Simulation summary

| Crystal | Space group | Case | Functional | Remark | Result |
|---|---|---|---|---|---|
| diamond cubic Si | Fd-3m | Rh on Si's site, neutral, 1 unpaired electron | GGA-PBEsol | rough, as its electronic state depends on the k-points | distance between Rh and its nearest Si neighbour 2.30 angstrom; spring constant for stretching between rhodium and the closest silicon atom 9.7 eV/Å²; Rh–Si distance (2nd to 4th nearest Si atoms) 2.31 angstrom; radial force constant k_r between Rh and each of the 2nd to 4th closest neighbouring Si atoms 8.6 eV/Å² |
| α-NbO2 | I41/a | interstitial Na | DD-RSH-CAM | a lower state may be missing; this method missed its lab check on levels | zero-phonon line energy E_ZPL for capture of a hole by the defect with charge 0 1.19 eV; reorganization energy for hole capture by the q = 0 defect 0.34 eV; average phonon energy for hole capture in charge state 0 76 meV; lower-bound estimate of the Huang–Rhys parameter S for hole trapping in charge state 0 4.5; classical barrier for nonradiative hole capture in charge state 0 0.54 eV; PL band maximum ħω_max for radiative capture of a VBM hole in charge state 0 0.85 eV |
| hydrogen interstitial near the interface between orthorhombic HfO2(100) and amorphous Al2O3 | - | d = 3.5 Å from interface 1 into a-Al2O3, bonding: 1 O (q = +1), 2 Al (q = -1) | r²SCAN | one site in one model; shallow levels aren't counted; its depth differs with its charge | stable charge state with the Fermi level at the VBM of orthorhombic HfO2 1 e; most stable charge state for E_F at the conduction band minimum of orthorhombic HfO2 -1 e |
| cubic BN | F-43m | Br substituting for N, best-case growth conditions for incorporation, μ_Br = -1.08 eV and μ_N = -2.63 eV with the elemental standard states as zero | r2SCAN with HSE06 band edges | not converged with the cell's size; an unsure finite-size correction; not checked against measurements | formation energy in the +2 charge state with the Fermi level at the valence band maximum 5.11 eV; defect formation energy with E_F halfway between the VBM and CBM 10.90 eV |
| intermediate minimum on the potential energy surface for the gas-phase ligand exchange IrF6 + Ga(CH3)3 → Ir(CH3)F5 + Ga(CH3)2F | - | quartet state, no reacting bonds besides the old Ir-F and the new Ga-F | r2SCAN-D4//ωB97X-D3(BJ) | not checked against measurements; strong spin-orbit coupling is left out | enthalpy minus the summed enthalpies of the isolated reactants, all at 298 K -134.2 kJ mol⁻¹ |
| Ru | P63/mmc | Mo-F pair (Mo on Ru's site and F off-centre on a vacant Ru site), 96-site supercell, 3.20 Å apart, on lattice sites 2.65 Å apart, sharing no host neighbours, F beside 3 Ru | RPBE on rescaled r2SCAN geometries | the same calculation in r2SCAN missed its lab check on indium's pairs in Cu and Ag; may include binding to the vacancy beside F; the interaction reaches far, so further shells and periodic images may matter | E_bind (> 0 attractive, < 0 repulsive) -0.008 eV |
| bare 4H-SiC(11-20) surface | - | etch step SF6(g) → 4 F (each on 1 Si) + SF2 (on 1 C) (SF6 breaking its S-F bond), A = 1.07 nm² per surface cell | rev-vdW-DF2//r2SCAN+rVV10 | not checked against measurements; a spin crossing wasn't calculated; its electronic state is in doubt | E_b,rev 9.60 eV |
| amorphous indium-zinc oxide (2:1 In:Zn) | - | O atom (bonded to 4 In; 3.10 Å from the defect) at interstitial H (charge -1; as H on metal; nearest metals In at 1.8 Å, In at 2.1 Å, In at 2.4 Å, Zn at 3.0 Å and Zn at 3.1 Å) | HSE06 on r2SCAN geometries | such values missed their lab check; a learned potential made the glass; usually not the lowest form at this charge | NQCC C_Q for ¹⁷O 2.50 MHz |
| ordered Hf0.5Zr0.5O2 | Pc | C substituting for O next to Al substituting for Hf, polar orthorhombic phase, Hf and Zr in alternate (001) planes, charge 0, spin 1/2, on the O site with 2 Hf and 1 Zr at a mean 2.11 Å, about C1 symmetry, nucleus: Zr with 7 O at 2.09 to 2.26 Å, 3.15 Å from the atom with the most spin | r2SCAN on HSE06 geometries | the isotropic part is numerically unsure by about 3 MHz; the isotropic part lacks core polarization; in a test radical the isotropic part was over 25% off the all-electron value | ⁹¹Zr isotropic hyperfine coupling constant -12.2 MHz |
| oxygen vacancy (V_O) in amorphous indium gallium oxide with In:Ga = 1:2 | - | structure 3, 180 atoms per cell | HISS | a learned potential made the glass; not checked against measurements | macroscopic migration barrier, highest saddle on the easiest long-range path minus deepest-site energy, q = +2 1.60 eV |
| reaction Ir(C2H4)2(Cp)* → Ir(C2H4)(Cp)* + C2H4* on Ir(111) precovered with 7.4 O per nm² | - | lateral cell area: 1.61 nm² | optB88-vdW//rev-vdW-DF2 | the same calculation in rev-vdW-DF2 missed its lab check on clean surfaces' barriers; the barrier may be far too high, as the path may not begin at the reactant's lowest pose; DFT didn't follow the whole path | activation energy (E_a) relative to the adsorbed reactant state 1.16 eV |
| zinc-blende SiGe | F-43m | Au on Si's site, an ordered alloy, charge -1, atom: Ge with 3 Si at 2.35 to 2.42 Å and 1 Au at 2.46 Å, 2.5 Å from the defect | r²SCAN | the ground state's spin is unsure | ground-state partial charge on germanium from Bader analysis -0.08 e; change in Ge Bader charge relative to the perfect crystal 0.27 e |
| P at the Cu(111)/TiN(111) coincidence interface with Ti-terminated TiN | - | areal solute density 1/0.66 nm⁻², commensurate 4:3 surface cells, θ = 30°, ε(TiN) = -2.4%, -2.4% | RPBE | the same calculation in r2SCAN missed its lab check; an idealized interface, with no sites tried inside the TiN; the conductor would break within itself first | free-surface minus interface segregation energy per solute atom (Rice-Wang, negative = embrittling), with the solute on the TiN fracture surface -1.33 eV |
| wurtzite ZnO with Na on 8.33% of the cation sites and B on 8.33% of the cation sites | - | stress-free, one quasi-random Zn40Na4B4O48 cell, single domain | r²SCAN | the same calculation in r2SCAN+rVV10 missed its lab check | piezoelectric coefficient d33 15.0 pm/V; piezoelectric coefficient d31 -6.8 pm/V; piezoelectric coefficient d15 -12.1 pm/V; d33,f piezo coefficient of a clamped thin film (c-axis direction) 7.93 pm/V |
| Si–N bond cleavage in SiF3-NHCH3 (a cluster model of SiCN) by HF in aqueous solution | - | 3 extra explicit H2O, [etchant] = 1 M, associative pathway | PBE0-D3(BJ)/SMD//B3LYP-D4 | this method missed its lab check; the change with temperature is unreliable; ωB97M-V's Si-N barriers are far below those from measured etch rates | log10 k (Eyring, per bond, k in s⁻¹, 80 °C, 1 M etchant) 1.7 |
| the reaction AlH(acac)* → Al(acac)* + H* on Al/Ru-terminated RuAl(110) | - | acac: acetylacetonate | harmonic transition-state theory on rev-vdW-DF2 | this method missed its lab check on barriers | base-10 logarithm of the forward reaction rate constant in s⁻¹ at 200 °C 11.2; base-10 logarithm of the forward reaction rate constant in s⁻¹ at 300 °C 11.6; base-10 logarithm of the forward reaction rate constant in s⁻¹ at 400 °C 11.9 |
| reaction CHOH* → COH* + H* on Al-terminated D023-ZrAl3(110) | - | - | RPBE//rev-vdW-DF2 | not checked against measurements | reaction energy relative to isolated adsorbed species, without coadsorbate interactions 0.75 eV |
| reaction Mo((CH3)3CN)2(N(CH3)2)2* → Mo((CH3)3CN)2(CH3NCH2)(N(CH3)2)* + H* on Mo(321) precovered with 7.8 H per nm² | - | lateral cell area: 1.67 nm² | RPBE//rev-vdW-DF2 | the clean surface's value is doubtful | ΔE_a,app (covered − clean), with gas-phase reference states 0.90 eV |
| clean Cu2O(111) | - | etch step COF2(g) → COF (on 1 Cu and 1 O) + F (on 2 Cu), with the surface's Cu-Cu formed, and Cu-Cu, Cu-Cu, Cu-O and Cu-O parted (COF2 breaking its C-F bond), A = 1.24 nm² per surface cell | RPBE//r2SCAN+rVV10 | not checked against measurements; the reference surface relaxed to a lower form; the surface is metastable, as it has a lower form | ΔE from the separated reactants to the product -1.09 eV |
| cubic magnesium oxide (MgO) | Fm-3m | Cu substituting for Mg, spin magnetic moments of 2 and 1 μB in charge states +1 and 0, respectively | DD-r2SCAN | such values missed their lab check | photon energy of vertical emission on electron capture at charge +1, if radiative 5.01 eV; vertical electron photoionization energy of the defect in charge state 0 7.70 eV; photon energy of vertical emission on hole capture at charge 0, if radiative 0.93 eV; vertical photoionisation energy for hole release from charge state +1 3.61 eV |
| orthorhombic palladium silicide (PdSi) | Pnma | structure type MnP, b < a < c, shear plane (101), shear direction [010], all other σ_ij = 0 | r²SCAN | - | normal strain ε_n across the shear plane at γ = 15.8% 3.3 %; normal strain ε_n across the shear plane at γ = 17.5% 4.3 % |
| entrance-channel complex of the gas-phase In(CH3O)(CH3)2 + CH3OH → In(CH3O)2(CH3) + CH4 protolysis | - | calculated as a singlet | ωB97X-D3(BJ) | - | In–C distance (bond broken in the reaction) 2.13 angstrom; In-C MBO (bond broken on reaction) 1.06; H–O distance (bond broken in the reaction) 1.00 angstrom; H-O MBO (bond broken on reaction) 0.85; In–O distance (bond formed in the reaction) 2.36 angstrom; Mayer bond order (MBO) of the In–O bond created during the reaction 0.30 |
| reaction Ti(N(CH3)2)2Cl2* + H* → Ti(N(CH3)2)Cl2* + HN(CH3)2* on Si-terminated C49-TiSi2(021) (axes a < c < b) | - | - | rev-vdW-DF2 | this method missed its lab check | activation energy relative to the separately adsorbed reactants 1.79 eV |
| cubic Os-Al compound OsAl | Pm-3m | one I atom captured by the Al monovacancy, I coordination: 8 Os + 6 Al | r²SCAN | rough, from a coarse k-mesh | defect relaxation volume 6.7 Å3 |